First-principles data

According to r²SCAN+rVV10, acetone adsorbed on bare Cu2O(111) (molecular adsorption, coverage 0.81 nm⁻²) has a shortest bond length between an O atom of the adsorbate and an Cu atom of the surface of 1.86 Å, a largest change in C–O bond distance upon adsorption of 0.028 Å, a largest-magnitude change in C-C bond length on adsorption (signed) of -0.027 Å and a largest change in C–H bond distance upon adsorption of 0.014 Å. According to rev-vdW-DF2, TiH(NH)F adsorbed on TiN(100) exposing both N and Ti atoms has a net QTAIM charge on the adsorbate of -0.49 e, a ΔWF on adsorption, 1.07 nm² per adsorbate of 0.31 eV and a highest harmonic wavenumber of the adsorbate of 3439 cm-1. According to ωB97M-V//r²SCAN+rVV10, HfCp2Cl2 adsorbed on amorphous SiO2 with 4.1 Si-CH3 per nm² (molecular adsorption, coverage 0.69 nm⁻²) (remark: not checked against measurements; one small patch, and a learned potential made the glass) has an adsorption energy (negative if bound) of -0.79 eV. At the rev-vdW-DF2//r²SCAN+rVV10 level, the reaction N-H* + Ru(tmm)(CO)3 → N-Ru(CO)3(tmm·H)* (Ru(tmm)(CO)3 = tricarbonyl(trimethylenemethane)ruthenium) at a full inhibitor layer of acetic acid (bound by AcOH + NH2* → C2H3O2* + NH3; 4.3 per nm²), less one molecule per cell, on amorphous Si3N4 with 4.3 NH2 and 4.3 NH per nm² (1.16 nm² cell) (remark: not checked against measurements; its edge-sharing tetrahedra may be unusually reactive; one patch of a glass that a learned potential made; the slab has a lower form) shows a reaction energy to the adsorbed products, relative to the separated reactants of 0.64 eV. At the optB86b-vdW level, a parallel bilayer of ZrSe2 sliding from AbC AbC to AbC BcA stacking (sites lettered from the bottom, anions in capitals) (remark: not checked against measurements; sensitive to the choice of valence shells) shows an interlayer binding energy (in AbC AbC stacking) of 23.31 meV/Å², a sliding barrier (out of AbC AbC stacking) of 40.23 meV per unit cell, a sliding barrier per area (out of AbC AbC stacking) of 3.280 meV/Å², a sliding barrier (out of AbC BcA stacking) of 1.97 meV per unit cell and a peak interlayer shear stress (out of AbC AbC stacking) of 564 MPa. According to DFT-r2SCAN, the oxygen self-interstitial (O_i) in monoclinic HfO2 (total spin moment of 1 μB in the +1 charge state and 0 μB in the 0 charge state) has a generalized coordinate change ΔQ, charge states +1/0 of 6.19 amu^½ Å and a maximum displacement of any atom between the q = +1 and q = 0 geometries of 0.85 Å. At the DD-r²SCAN level, molybdenum at a substitutional site (MoGe) in Ge (total spin moment of 2 μB in the 0 charge state and 1 μB in the -1 charge state) (remark: the spin is unsure; one charge would lose its carrier to a band; such barriers missed their lab check, and real ones can be far lower) shows a classical barrier for electron capture at charge state 0 (configuration-coordinate diagram) of 0.02 eV, a Marcus activation energy for electron capture by the defect in charge state 0 of 0.02 eV, a classical barrier for hole capture at charge state -1 (configuration-coordinate diagram) of 1.97 eV and a Marcus activation energy for hole capture by the defect in charge state -1 of 1.56 eV. At the r²SCAN+rVV10//rev-vdW-DF2 level, the reaction SiF* → F* + Si* on Si/Ti-terminated Ti5Si3(0001) (remark: the same calculation in rev-vdW-DF2 missed its lab check; run without spin, with rev-vdW-DF2's change with spin added; the program warned about an electronic state) shows an activation energy from the adsorbed reactant of 0.27 eV. At the scalar-relativistic PBE0 level, a single gas-phase pair of neutral Be and O atoms (lowest electronic state found, relative to the separated-atom limit) (remark: not checked against measurements) shows a pair interaction energy at an interatomic distance of 0.6 Å of 62.35 eV, a pair interaction energy at an interatomic distance of 0.7 Å of 35.18 eV, a pair interaction energy at an interatomic distance of 0.8 Å of 17.44 eV, a pair interaction energy at an interatomic distance of 0.9 Å of 6.636 eV, a pair interaction energy at an interatomic distance of 1 Å of 0.527 eV and a pair interaction energy at an interatomic distance of 1.1 Å of -2.685 eV. According to transition-state theory on optB88-vdW//r²SCAN+rVV10, the reaction MoCl5 → MoCl4* + Cl* on bare Cu(111) (0.88 nm² cell, gas at 10 Pa) (remark: r2SCAN+rVV10 missed its lab check on sticking probabilities; the product can fall back, so it assumes a further step that takes 1 s) has a log10(r_net / s⁻¹) per site at 150 °C, competing reactions neglected of 2.0, a log10(r_net / s⁻¹) per site at 250 °C, competing reactions neglected of 1.6, a log10(r_net / s⁻¹) per site at 350 °C, competing reactions neglected of 1.3 and a log10(r_net / s⁻¹) per site at 450 °C, competing reactions neglected of 1.1. According to PBE0-D3(BJ), the gas-phase reaction SnH3(NEtMe) → SnH3 + NEtMe (remark: not checked against measurements) has a DH_298 (bond dissociation enthalpy) of 235.4 kJ mol⁻¹ and a reaction entropy ΔSr (298 K, 1 bar) of 172 J/(mol K). At the r²SCAN on r²SCAN+rVV10 geometries level, a surface Ru atom (bonded to 9 Ru, and to C and Hf of the adsorbate; 0.1 Å above the adsorbate-free surface's top heavy atom) beside reacted HfCp2Me2 (split into C11H13Hf (on Ru) and CH3 (on Ru)) on Ru(0001) (clean surface) (areal coverage of 0.99 per square nanometer) (remark: other products may be lower) shows a ground-state q_Bader(Ru) of -0.11 e and a Bader atomic charge q(Ru) in the core-hole final state, hole charge counted of -0.38 e.